Relaxed structures from a DFT study of an O vacancy near the interface of ZrO2/SiO2 on Si(001)

They can include metastable forms and reference structures, such as a clean host or a free molecule. Learned potentials proposed many of the starting structures, and made any amorphous part.

A periodic cell (H4O129Si122Zr33, charge +1, net moment 1 μB), relaxed in r2SCAN:
288
Lattice="10.8885 0 0 0 10.8885 0 1.0815 -0.3679 38.1182" pbc="T T T"
O 2.847 2.722 0.126
O 8.316 8.095 0.197
Si 4.027 3.845 0.295
Si 9.45 9.26 0.298
Si 1.586 1.727 0.426
Si 1.996 7.04 0.412
Si 4.095 9.372 0.429
Si 7.197 6.96 0.523
Si 7.506 1.786 0.568
Si 9.177 3.569 0.61
Si 2.821 0.043 1.622
Si 0.237 8.143 1.571
Si 8.473 0.015 1.734
Si 5.671 2.769 1.657
Si 3.029 5.451 1.74
Si 8.309 5.373 1.813
Si 5.628 8.188 1.759
Si 0.098 2.759 1.863
Si 4.268 1.37 2.987
Si 9.781 6.785 3.02
Si 1.53 9.528 3.019
Si 1.558 4.149 3.088
Si 4.343 6.795 3.148
Si 7.028 9.566 3.067
Si 9.782 1.29 3.208
Si 6.925 4.091 3.171
Si 5.626 0.024 4.402
Si 2.929 2.732 4.393
Si 2.913 8.184 4.405
Si 8.402 8.161 4.389
Si 8.349 2.7 4.458
Si 0.215 5.484 4.461
Si 0.256 10.834 4.512
Si 5.648 5.458 4.551
Si 1.608 1.368 5.809
Si 6.981 1.358 5.802
Si 4.252 4.075 5.821
Si 9.733 4.086 5.796
Si 1.569 6.841 5.804
Si 7.059 6.83 5.826
Si 4.285 9.538 5.785
Si 9.735 9.494 5.815
Si 8.364 -0.006 7.136
Si 2.954 0.015 7.183
Si 0.217 2.726 7.155
Si 5.639 2.727 7.16
Si 8.396 5.447 7.186
Si 2.914 5.468 7.156
Si 0.208 8.157 7.186
Si 5.664 8.188 7.16
Si 4.318 1.377 8.549
Si 9.72 1.359 8.5
Si 1.566 4.114 8.517
Si 7.003 4.081 8.522
Si 4.298 6.807 8.516
Si 1.573 9.527 8.524
Si 7.031 9.544 8.53
Si 9.748 6.806 8.563
Si 5.7 0.025 9.897
Si 11.062 -0.02 9.856
Si 8.354 2.708 9.878
Si 2.961 2.784 9.864
Si 5.654 5.446 9.888
Si 11.104 5.444 9.913
Si 2.956 8.18 9.883
Si 8.373 8.178 9.906
Si 1.567 1.381 11.104
Si 9.69 4.085 11.226
Si 1.592 6.823 11.249
Si 4.359 9.536 11.227
Si 7.035 1.361 11.317
Si 4.324 4.106 11.302
Si 6.995 6.816 11.253
Si 9.713 9.54 11.297
Si 2.974 0.089 12.434
Si 11.07 2.66 12.466
Si 2.974 5.518 12.637
Si 8.347 5.465 12.609
Si 11.119 8.18 12.611
Si 8.34 -0.032 12.729
Si 5.688 2.733 12.691
Si 5.688 8.184 12.663
Si 1.539 4.046 13.746
Si 1.677 9.614 13.784
Si 4.289 1.315 13.963
Si 9.795 1.333 13.967
Si 9.743 6.822 13.965
Si 7.023 4.125 14.069
Si 4.264 6.92 14.083
Si 7.01 9.489 14.187
Si 2.639 2.524 15.1
Si 10.95 5.192 15.106
Si 0.573 0.198 15.202
Si 8.745 2.981 15.229
Si 3.29 8.775 15.254
Si 5.103 10.404 15.276
Si 5.865 5.777 15.351
Si 8.251 7.858 15.49
O 1.583 1.403 15.662
O 9.859 4.097 15.732
O 7.075 6.774 15.814
H 0.852 5.823 16.189
O 3.083 3.342 16.44
O 8.198 2.214 16.572
O 11.214 10.263 16.61
H 5.375 -0.052 16.679
O 2.502 8.652 16.727
O 5.132 5.431 16.773
O 8.922 8.123 16.984
Si 1.301 9.372 17.566
Si 2.614 3.403 17.983
O 6.503 3.586 17.967
O 10.044 5.945 18.036
Si 7.889 2.756 18.058
O 1.091 4.003 18.112
Si 5.328 4.675 18.171
Si 9.798 7.538 18.222
O 11.237 8.272 18.279
O 2.689 1.922 18.609
O 9.25 3.509 18.568
O 3.844 4.225 18.684
Si 10.53 4.529 18.668
O 1.991 10.269 18.732
O 7.498 1.552 19.043
O 5.941 5.601 19.363
Si 2.081 0.774 19.543
O 9.015 7.78 19.663
O 0.579 1.281 19.932
O 6.663 10.144 20.044
Si 7.555 0.601 20.323
O 10.77 4.782 20.25
O 9.137 0.273 20.546
O 2.952 0.6 20.902
Si 6.387 5.217 20.867
Si 10.424 1.046 21.113
O 7.846 4.6 21.17
Si 9.21 8.032 21.253
Zr 5.984 8.845 21.342
O 5.321 4.162 21.526
O 6.344 6.68 21.598
O 10.386 8.991 21.633
O 7.081 1.261 21.718
O 3.293 5.775 21.767
Zr 9.769 4.508 21.857
O 10.062 2.433 21.951
O 4.155 8.256 22.047
O 9.349 6.631 22.117
O 7.856 8.608 22.07
O 2.875 3.172 22.243
Si 3.931 4.38 22.285
O 1.558 7.68 22.26
O 11.111 0.31 22.395
Si 3.028 7.184 22.496
O 5.366 10.325 22.649
Zr 3.164 1.037 22.815
O 11.331 4.86 23.235
Zr 0.688 9.23 23.202
Zr 7.599 6.635 23.371
O 2.583 9.974 23.391
Zr 6.597 0.885 23.61
O 4.899 1.973 23.701
O 1.637 1.832 23.851
O 3.897 4.607 23.946
Zr 10.455 1.565 24.016
O 8.885 4.885 24.017
O 6.498 5.03 23.981
O 8.431 2.015 24.097
Zr 1.883 3.847 24.242
O 3.347 7.193 24.168
O 5.917 7.621 24.201
Zr 4.448 9.213 24.226
O 8.753 7.473 24.843
O 11.467 7.815 24.787
O 10.645 10.63 24.822
Zr 10.431 6.004 24.874
O 6.254 10.165 24.976
Zr 5.053 5.955 25.13
O 3.732 0.326 25.21
Zr 7.563 3.63 25.154
O 10.993 3.124 25.333
O 1.376 5.464 25.634
O 6.604 1.7 25.662
Zr 4.549 2.195 25.854
O 2.737 3.047 26.011
O 5.628 4.038 26.095
Zr 2.14 7.319 26.144
O 3.709 8.765 26.155
O 6.754 6.289 26.589
O 8.625 9.801 26.617
O 3.782 6.04 26.676
O 9.696 6.012 26.771
Zr 8.296 7.656 26.815
Zr 6.807 -0.207 26.869
Zr 10.534 10.497 26.893
O 1.486 0.809 26.994
O 1.225 9.117 27.027
O 9.936 1.525 27.139
O 8.023 3.764 27.076
Zr 3.037 10.461 27.051
Zr 0.946 2.769 27.236
O 4.748 0.833 27.483
O 6.498 8.847 27.705
Zr 6.432 4.79 28.022
O 1.87 6.874 28.205
O 7.297 1.128 28.348
O 10.419 3.946 28.341
O 9.8 7.868 28.303
O 2.242 3.784 28.47
Zr 8.913 2.498 28.583
O 4.878 3.568 28.555
Zr 3.337 5.482 28.672
Zr 9.99 5.85 28.952
O 5.274 6.327 29.019
O 2.789 9.646 29.018
O 10.575 10.337 29.012
Zr 11.679 8.522 29.141
Zr 5.597 1.794 29.397
O 0.854 1.878 29.517
Zr 5.751 8.312 29.545
O 7.293 3.492 29.57
O 5.408 10.489 29.863
O 3.683 1.466 30.02
O 11.106 6.919 30.288
Zr 2.32 2.947 30.374
O 9.234 1.882 30.485
O 7.378 8.069 30.52
O 2.909 5.093 30.556
Zr 3.561 10.33 30.707
Zr 10.866 0.481 30.773
O 9.518 4.696 30.902
O 0.933 9.371 31.041
O 4.413 8.455 31.075
O 5.806 2.5 31.418
Zr 7.89 3.235 31.615
O 1.92 0.873 31.788
O 1.012 3.7 31.825
Si 10.543 4.524 32.14
Si 7.698 8.353 32.093
O 3.467 3.348 32.263
O 7.05 4.94 32.262
O 9.172 7.829 32.359
Zr 11.173 7.895 32.371
O 7.444 9.913 32.416
O 9.846 0.057 32.463
O 2.401 7.203 32.461
Si 4.802 2.575 32.708
Zr 2.499 5.166 32.683
O 7.759 1.661 32.796
O 11.199 5.825 32.822
O 6.503 7.572 32.95
O 3.142 9.822 32.881
Si 8.36 0.198 33.096
O 4.241 1.081 33.051
Si 2.714 0.471 33.179
O 9.716 3.6 33.23
O 4.715 5.928 33.18
Zr 4.059 7.955 33.202
Si 6.361 5.926 33.309
O 5.425 3.288 34.03
O 11.162 8.733 34.153
O 1.896 0.77 34.499
O 2.402 5.197 34.635
O 8.187 0.016 34.711
O 7.169 5.814 34.712
Si 9.953 3.418 34.903
O 3.38 7.603 35.033
O 11.483 2.873 35.227
O 8.763 2.462 35.386
O 9.23 7.449 35.428
O 3.462 2.531 35.491
O 9.607 4.886 35.467
Si 1.931 1.948 35.63
Si 5.091 2.78 35.57
Si 10.714 8.135 35.588
Si 7.78 1.208 35.738
O 6.17 1.546 35.705
Si 8.465 6.04 35.684
Si 2.402 6.442 35.674
O 11.784 6.972 35.925
O 5.424 3.795 36.798
O 10.782 9.222 36.811
O 1.844 1.265 37.091
O 2.832 5.872 37.123
O 8.157 0.765 37.231
O 7.851 5.976 37.178
H 5.823 9.569 37.33
H 10.737 3.619 37.393
O 4.096 7.865 38.063

A periodic cell (H4O129Si122Zr33, charge +2), relaxed in r2SCAN:
288
Lattice="10.8885 0 0 0 10.8885 0 1.0815 -0.3679 38.1182" pbc="T T T"
O 2.846 2.732 0.151
O 8.317 8.105 0.221
Si 4.029 3.853 0.281
Si 9.454 9.266 0.282
Si 1.584 1.734 0.414
Si 2.001 7.042 0.392
Si 4.101 9.38 0.416
Si 7.511 1.792 0.548
Si 7.2 6.962 0.509
Si 9.184 3.577 0.596
Si 2.825 0.05 1.617
Si 0.242 8.146 1.566
Si 8.476 0.023 1.728
Si 5.676 2.775 1.652
Si 3.031 5.457 1.737
Si 8.315 5.375 1.81
Si 5.63 8.194 1.755
Si 0.097 2.765 1.862
Si 4.271 1.376 2.975
Si 9.785 6.79 3.008
Si 1.531 9.534 3.009
Si 1.56 4.154 3.077
Si 4.343 6.803 3.138
Si 7.032 9.572 3.054
Si 9.781 1.297 3.202
Si 6.926 4.096 3.163
Si 5.629 0.03 4.399
Si 2.932 2.736 4.392
Si 2.914 8.192 4.406
Si 8.404 8.166 4.387
Si 8.35 2.707 4.461
Si 0.216 5.488 4.46
Si 5.648 5.464 4.548
Si 0.257 10.839 4.509
Si 1.607 1.373 5.802
Si 6.982 1.362 5.797
Si 4.254 4.081 5.815
Si 9.735 4.093 5.791
Si 1.571 6.845 5.797
Si 7.059 6.835 5.816
Si 4.288 9.546 5.777
Si 9.737 9.499 5.809
Si 8.365 -0.002 7.139
Si 2.954 0.021 7.184
Si 0.218 2.731 7.158
Si 5.64 2.732 7.163
Si 2.914 5.473 7.159
Si 8.396 5.453 7.188
Si 0.208 8.162 7.187
Si 5.666 8.193 7.161
Si 4.317 1.382 8.546
Si 9.72 1.364 8.497
Si 1.566 4.118 8.515
Si 7.003 4.086 8.52
Si 4.299 6.812 8.512
Si 1.574 9.532 8.52
Si 7.031 9.548 8.527
Si 9.747 6.812 8.559
Si 5.699 0.03 9.902
Si 11.061 -0.016 9.861
Si 8.353 2.712 9.885
Si 2.96 2.788 9.871
Si 11.103 5.449 9.917
Si 5.654 5.451 9.894
Si 2.956 8.185 9.887
Si 8.372 8.181 9.913
Si 1.567 1.383 11.103
Si 9.69 4.091 11.226
Si 1.592 6.828 11.247
Si 4.36 9.538 11.226
Si 7.033 1.365 11.318
Si 4.324 4.11 11.304
Si 6.994 6.82 11.255
Si 9.711 9.544 11.297
Si 2.973 0.091 12.444
Si 11.07 2.663 12.476
Si 2.973 5.523 12.642
Si 8.345 5.465 12.622
Si 11.117 8.182 12.617
Si 8.337 -0.031 12.736
Si 5.687 2.737 12.7
Si 5.688 8.188 12.673
Si 1.538 4.052 13.747
Si 1.676 9.612 13.785
Si 4.288 1.318 13.968
Si 9.794 1.332 13.966
Si 9.742 6.824 13.968
Si 7.02 4.125 14.077
Si 4.259 6.927 14.084
Si 7.009 9.492 14.192
Si 2.635 2.532 15.111
Si 10.952 5.196 15.118
Si 0.57 0.196 15.214
Si 8.743 2.975 15.245
Si 3.286 8.78 15.268
Si 5.104 10.412 15.287
Si 5.857 5.78 15.365
Si 8.254 7.859 15.504
O 1.577 1.406 15.65
O 9.859 4.095 15.72
O 7.075 6.775 15.802
H 0.856 5.827 16.196
O 3.077 3.349 16.443
O 8.204 2.202 16.578
O 11.215 10.258 16.61
H 5.384 -0.042 16.686
O 2.498 8.653 16.73
O 5.116 5.447 16.777
O 8.925 8.122 16.986
Si 1.299 9.371 17.583
O 6.508 3.603 17.922
Si 2.611 3.403 17.994
O 10.044 5.942 18.024
Si 7.884 2.76 18.065
O 1.089 4.006 18.107
Si 5.329 4.679 18.175
Si 9.796 7.531 18.234
O 11.235 8.267 18.278
O 2.688 1.916 18.599
O 9.251 3.508 18.557
O 3.847 4.222 18.683
Si 10.529 4.53 18.678
O 1.992 10.272 18.734
O 7.465 1.572 19.05
O 5.949 5.599 19.359
Si 2.085 0.777 19.555
O 9.006 7.775 19.66
O 0.585 1.287 19.934
O 6.66 10.146 20.035
Si 7.549 0.603 20.322
O 10.769 4.789 20.252
O 9.138 0.285 20.508
O 2.96 0.602 20.903
Si 6.393 5.224 20.87
Si 10.416 1.05 21.107
O 7.851 4.598 21.155
Si 9.208 8.036 21.253
Zr 5.984 8.855 21.35
O 5.325 4.169 21.522
O 6.354 6.689 21.59
O 10.395 8.99 21.607
O 7.092 1.252 21.724
O 3.294 5.777 21.758
O 10.056 2.439 21.941
Zr 9.767 4.511 21.866
O 4.155 8.259 22.034
O 9.345 6.636 22.114
O 7.862 8.622 22.071
O 2.883 3.172 22.238
O 1.559 7.682 22.25
Si 3.934 4.384 22.281
O 11.087 0.307 22.391
Si 3.029 7.186 22.487
O 5.355 10.337 22.649
Zr 3.176 1.04 22.823
O 11.332 4.863 23.23
Zr 0.686 9.229 23.192
Zr 7.601 6.648 23.377
O 2.577 9.976 23.384
Zr 6.598 0.885 23.618
O 4.907 1.983 23.705
O 1.634 1.831 23.838
O 3.897 4.615 23.94
Zr 10.452 1.565 24.013
O 8.887 4.886 24.01
O 6.499 5.04 23.974
O 8.43 2.019 24.094
Zr 1.884 3.847 24.234
O 3.346 7.198 24.16
O 5.915 7.63 24.191
Zr 4.443 9.217 24.224
O 8.756 7.47 24.847
O 11.466 7.814 24.778
O 10.645 10.631 24.819
Zr 10.43 6.003 24.876
O 6.255 10.165 24.975
Zr 7.56 3.634 25.148
Zr 5.052 5.962 25.122
O 3.732 0.329 25.2
O 10.995 3.127 25.325
O 1.379 5.464 25.628
O 6.608 1.699 25.667
Zr 4.552 2.199 25.862
O 2.737 3.047 26.003
O 5.626 4.041 26.082
Zr 2.137 7.32 26.135
O 3.708 8.766 26.149
O 6.751 6.29 26.581
O 8.627 9.8 26.622
O 3.782 6.045 26.672
O 9.704 6.012 26.776
Zr 8.297 7.654 26.825
Zr 6.809 -0.21 26.868
Zr 10.534 10.499 26.887
O 1.488 0.81 26.991
O 1.224 9.117 27.021
Zr 3.037 10.461 27.044
O 9.937 1.528 27.133
O 8.021 3.768 27.068
Zr 0.947 2.77 27.227
O 4.748 0.825 27.481
O 6.499 8.842 27.703
Zr 6.423 4.792 28.01
O 1.849 6.862 28.195
O 7.299 1.127 28.346
O 10.423 3.943 28.337
O 9.804 7.865 28.314
O 4.876 3.552 28.538
O 2.243 3.782 28.465
Zr 8.91 2.505 28.572
Zr 3.328 5.484 28.661
Zr 10.018 5.852 28.947
O 5.267 6.321 29.015
O 2.793 9.636 29.008
O 10.577 10.339 29.01
Zr 11.683 8.529 29.135
Zr 5.597 1.791 29.388
O 0.859 1.877 29.517
Zr 5.755 8.305 29.539
O 7.29 3.497 29.564
O 5.406 10.48 29.857
O 3.686 1.461 30.023
O 11.121 6.927 30.296
Zr 2.325 2.945 30.368
O 9.234 1.889 30.479
O 7.381 8.068 30.52
O 2.912 5.095 30.551
Zr 3.56 10.323 30.697
Zr 10.867 0.486 30.765
O 9.523 4.703 30.895
O 0.944 9.379 31.037
O 4.417 8.45 31.075
O 5.81 2.5 31.414
Zr 7.891 3.236 31.601
O 1.923 0.877 31.79
O 1.017 3.705 31.82
Si 10.548 4.53 32.133
Si 7.702 8.359 32.089
O 3.47 3.351 32.261
O 7.059 4.941 32.262
O 9.177 7.839 32.363
Zr 11.178 7.898 32.354
O 7.444 9.919 32.412
O 9.85 0.061 32.462
O 2.405 7.206 32.46
Si 4.805 2.578 32.7
Zr 2.501 5.17 32.668
O 7.765 1.67 32.801
O 11.201 5.829 32.821
O 3.152 9.826 32.881
O 6.51 7.576 32.951
Si 8.363 0.204 33.086
O 4.246 1.089 33.066
Si 2.721 0.474 33.175
O 9.725 3.604 33.228
O 4.721 5.93 33.178
Zr 4.067 7.958 33.188
Si 6.366 5.931 33.302
O 5.428 3.294 34.026
O 11.177 8.732 34.149
O 1.905 0.77 34.5
O 2.403 5.196 34.629
O 8.191 0.019 34.706
O 7.173 5.817 34.711
Si 9.958 3.422 34.891
O 3.389 7.606 35.033
O 11.486 2.876 35.233
O 8.772 2.468 35.394
O 9.239 7.451 35.437
O 3.467 2.536 35.508
O 9.614 4.886 35.471
Si 1.934 1.953 35.619
Si 5.095 2.784 35.557
Si 10.727 8.134 35.575
Si 7.786 1.213 35.724
O 6.176 1.554 35.712
Si 8.473 6.041 35.67
Si 2.41 6.444 35.656
O 11.795 6.977 35.941
O 5.426 3.798 36.796
O 10.784 9.224 36.806
O 1.844 1.274 37.09
O 2.843 5.871 37.114
O 8.158 0.766 37.224
O 7.859 5.977 37.174
H 5.829 9.579 37.321
H 10.76 3.641 37.392
O 4.101 7.872 38.069

A periodic cell (H4O129Si122Zr33, charge -1, net moment 1 μB), relaxed in r2SCAN:
288
Lattice="10.8885 0 0 0 10.8885 0 1.0815 -0.3679 38.1182" pbc="T T T"
O 2.859 2.728 0.15
O 8.324 8.108 0.217
Si 4.038 3.853 0.305
Si 9.463 9.268 0.298
Si 1.597 1.731 0.434
Si 2.008 7.046 0.406
Si 4.109 9.382 0.448
Si 7.207 6.968 0.528
Si 7.516 1.796 0.589
Si 9.187 3.575 0.631
Si 2.83 0.051 1.636
Si 0.247 8.147 1.571
Si 8.486 0.02 1.743
Si 5.679 2.78 1.673
Si 3.035 5.459 1.745
Si 8.314 5.381 1.825
Si 5.639 8.192 1.774
Si 0.109 2.76 1.876
Si 4.276 1.378 3.001
Si 9.79 6.792 3.027
Si 1.535 9.531 3.027
Si 1.567 4.154 3.097
Si 7.039 9.571 3.079
Si 9.79 1.293 3.222
Si 6.929 4.101 3.186
Si 4.347 6.801 3.159
Si 5.633 0.027 4.41
Si 2.934 2.737 4.402
Si 2.917 8.189 4.41
Si 8.411 8.165 4.397
Si 8.353 2.705 4.462
Si 0.221 5.488 4.466
Si 0.263 10.835 4.52
Si 5.65 5.465 4.561
Si 1.614 1.371 5.816
Si 6.987 1.363 5.809
Si 4.256 4.078 5.831
Si 9.737 4.089 5.801
Si 1.575 6.845 5.81
Si 7.064 6.835 5.833
Si 4.289 9.542 5.791
Si 9.742 9.495 5.824
Si 8.368 -0.004 7.136
Si 2.957 0.017 7.184
Si 0.219 2.728 7.153
Si 5.643 2.728 7.162
Si 8.399 5.448 7.186
Si 2.916 5.471 7.157
Si 0.212 8.157 7.188
Si 5.667 8.191 7.16
Si 9.721 1.361 8.5
Si 1.566 4.115 8.516
Si 7.005 4.082 8.523
Si 4.299 6.809 8.517
Si 1.577 9.527 8.526
Si 7.034 9.546 8.528
Si 4.32 1.379 8.55
Si 9.75 6.806 8.563
Si 11.062 -0.02 9.849
Si 5.7 0.023 9.891
Si 8.354 2.707 9.872
Si 2.96 2.785 9.856
Si 5.654 5.446 9.881
Si 11.103 5.442 9.907
Si 2.958 8.179 9.878
Si 8.373 8.177 9.898
Si 1.567 1.381 11.096
Si 9.69 4.083 11.221
Si 1.592 6.82 11.242
Si 6.996 6.814 11.245
Si 4.361 9.533 11.223
Si 7.034 1.359 11.31
Si 4.323 4.104 11.295
Si 9.711 9.538 11.288
Si 2.974 0.086 12.419
Si 11.068 2.655 12.455
Si 2.973 5.514 12.627
Si 8.345 5.46 12.595
Si 11.115 8.175 12.597
Si 8.337 -0.038 12.717
Si 5.684 2.73 12.678
Si 5.687 8.178 12.652
Si 1.536 4.041 13.737
Si 1.675 9.609 13.768
Si 4.283 1.314 13.952
Si 9.791 1.327 13.954
Si 9.738 6.816 13.952
Si 7.019 4.122 14.055
Si 4.261 6.917 14.074
Si 7.009 9.481 14.175
Si 2.631 2.518 15.092
Si 10.943 5.185 15.094
Si 0.566 0.186 15.187
Si 8.735 2.973 15.216
Si 3.286 8.774 15.24
Si 5.858 5.766 15.342
Si 5.099 10.4 15.257
Si 8.248 7.848 15.48
O 1.575 1.391 15.642
O 9.851 4.089 15.711
O 7.068 6.767 15.8
H 0.842 5.816 16.177
O 3.066 3.325 16.439
O 8.184 2.203 16.553
O 11.207 10.252 16.592
H 5.373 -0.056 16.659
O 2.498 8.651 16.712
O 5.128 5.41 16.759
O 8.921 8.109 16.969
Si 1.295 9.366 17.558
O 6.482 3.555 17.95
Si 7.874 2.732 18.049
Si 2.595 3.387 17.985
O 10.036 5.932 18.025
O 1.074 3.993 18.102
Si 5.318 4.655 18.165
Si 9.792 7.524 18.218
O 11.234 8.256 18.255
O 9.235 3.494 18.539
O 2.667 1.908 18.611
O 3.83 4.214 18.669
Si 10.512 4.515 18.674
O 1.982 10.264 18.719
O 7.488 1.517 19.016
O 5.937 5.582 19.344
Si 2.071 0.759 19.561
O 9.007 7.778 19.645
O 0.567 1.255 19.942
O 6.649 10.114 20.025
O 10.748 4.761 20.248
Si 7.54 0.569 20.309
O 9.128 0.252 20.517
O 2.946 0.578 20.905
Si 6.384 5.204 20.858
Si 10.4 1.027 21.121
O 7.835 4.559 21.127
Si 9.2 8.021 21.244
Zr 5.969 8.828 21.354
O 5.304 4.157 21.504
O 6.356 6.67 21.57
O 10.392 8.964 21.608
O 7.075 1.238 21.696
O 3.274 5.755 21.763
O 10.043 2.421 21.938
Zr 9.744 4.487 21.872
O 4.126 8.235 21.982
O 9.323 6.611 22.086
O 7.859 8.61 22.061
O 2.867 3.149 22.223
Si 3.918 4.36 22.278
O 1.538 7.654 22.26
O 11.06 0.286 22.407
Si 3.014 7.171 22.483
O 5.355 10.309 22.634
Zr 3.169 1.026 22.837
O 11.315 4.846 23.221
Zr 0.674 9.213 23.206
Zr 7.595 6.643 23.384
O 2.565 9.953 23.371
Zr 6.597 0.865 23.604
O 4.917 1.974 23.66
O 1.617 1.819 23.835
O 3.882 4.581 23.937
O 6.48 5.027 23.944
Zr 10.44 1.545 24.041
O 8.871 4.876 23.999
O 8.421 1.999 24.079
O 5.897 7.627 24.144
Zr 1.862 3.838 24.24
O 3.343 7.191 24.15
Zr 4.432 9.213 24.23
O 8.752 7.465 24.829
O 11.463 7.819 24.791
O 10.642 10.613 24.835
Zr 10.417 6.008 24.871
O 6.243 10.155 24.968
Zr 7.529 3.62 25.141
Zr 5.042 5.947 25.109
O 3.727 0.326 25.158
O 10.979 3.119 25.331
O 6.594 1.689 25.639
O 1.376 5.47 25.614
Zr 4.529 2.216 25.813
O 2.706 3.05 26.008
O 5.608 4.032 26.072
O 3.717 8.766 26.149
Zr 2.141 7.319 26.157
O 6.72 6.297 26.492
O 8.599 9.831 26.624
O 3.771 6.029 26.658
O 9.708 5.997 26.746
Zr 8.267 7.654 26.844
Zr 6.779 -0.191 26.867
Zr 10.516 10.464 26.915
O 1.47 0.815 26.988
O 8.012 3.75 27.045
O 1.251 9.132 27.017
Zr 3.03 10.484 27.032
O 9.934 1.509 27.145
Zr 0.935 2.774 27.246
O 4.738 0.877 27.47
O 6.493 8.845 27.692
Zr 6.511 4.906 28.021
O 1.93 6.911 28.226
O 9.889 7.922 28.197
O 7.288 1.148 28.331
O 10.396 3.949 28.335
O 2.249 3.788 28.466
Zr 8.91 2.509 28.57
O 4.895 3.678 28.626
Zr 3.383 5.48 28.668
Zr 9.898 5.882 28.88
O 5.27 6.383 29.011
O 2.785 9.695 29.012
O 10.589 10.35 29.029
Zr 11.695 8.518 29.142
Zr 5.605 1.883 29.352
O 0.868 1.89 29.521
Zr 5.808 8.33 29.546
O 7.301 3.48 29.576
O 5.423 10.493 29.834
O 3.713 1.5 30.032
O 11.014 6.983 30.297
Zr 2.335 2.965 30.364
O 9.239 1.87 30.481
O 2.892 5.117 30.555
O 7.422 8.161 30.564
Zr 3.599 10.35 30.68
Zr 10.879 0.493 30.77
O 9.519 4.671 30.924
O 4.436 8.467 31.074
O 0.946 9.387 31.054
O 5.831 2.509 31.428
Zr 7.905 3.247 31.597
O 1.941 0.892 31.791
O 1.032 3.696 31.841
Si 10.558 4.52 32.143
Si 7.703 8.398 32.141
O 3.493 3.377 32.261
O 7.064 4.953 32.276
Zr 11.16 7.902 32.337
O 9.161 7.856 32.446
O 9.861 0.068 32.477
O 2.406 7.219 32.451
O 7.437 9.951 32.49
Si 4.823 2.599 32.705
Zr 2.504 5.182 32.665
O 7.792 1.699 32.834
O 11.212 5.831 32.811
O 3.178 9.846 32.886
O 6.498 7.594 32.966
Si 8.386 0.234 33.119
O 4.257 1.115 33.082
Si 2.736 0.49 33.172
O 4.726 5.94 33.183
Zr 4.067 7.971 33.171
O 9.754 3.607 33.263
Si 6.371 5.944 33.311
O 5.437 3.31 34.042
O 11.193 8.731 34.152
O 1.919 0.788 34.5
O 2.408 5.212 34.632
O 8.238 0.052 34.743
O 7.186 5.837 34.719
Si 9.979 3.441 34.92
O 3.396 7.622 35.028
O 11.504 2.886 35.265
O 8.787 2.5 35.439
O 3.481 2.544 35.521
O 9.632 4.91 35.489
O 9.249 7.469 35.454
Si 1.951 1.956 35.636
Si 5.109 2.797 35.572
Si 10.742 8.147 35.581
O 6.194 1.569 35.721
Si 8.483 6.059 35.686
Si 2.423 6.46 35.66
Si 7.807 1.238 35.757
O 11.807 6.988 35.953
O 5.437 3.804 36.814
O 10.796 9.232 36.817
O 1.865 1.264 37.099
O 2.861 5.886 37.116
O 7.863 5.989 37.185
O 8.161 0.782 37.255
H 10.75 3.629 37.417
H 5.841 9.584 37.355
O 4.11 7.878 38.081
